Simulation summary

1. Si33C31 in Pm, (110) surface: r2SCAN surface energy σ 2.31 J/m^2
2. ReW3Hf2 in R-3m, (10-11) surface: r2SCAN surface energy σ 3.41 J/m^2
3. Sn2O(SO4) in P-421c, (001) surface: r2SCAN surface energy σ 0.35 J/m^2
4. ScGeO in P4/nmm, (101) surface: r2SCAN surface energy σ 0.87 J/m^2